Simulation summary

Calculations on the neutral complex [GeCl3(OH)] in water (tetrahedral, singlet) with B3LYP-D4/C-PCM with no outer waters yield a shortest bond length from Ge to Cl of 2.142 Å, a longest bond length from Ge to Cl of 2.152 Å and a bond length from Ge to hydroxide of 1.761 Å.